Computed values

When a N-on-Al antisite (N<sub>Al</sub>) in AlN (aluminum nitride) (charge state +2) is calculated with r2SCAN meta-GGA, the Bader atomic charge at a single N site (distance to defect centre: 0.0 Å) is 0.14 e, the N Bader charge (mean of 4 atoms, 1.6 Å from defect centre) is -1.48 e, the Al Bader charge (mean of 3 atoms, 3.0 Å from defect centre) is 2.39 e and the Al Bader charge (mean of 9 atoms, 3.1 Å from defect centre) is 2.39 e.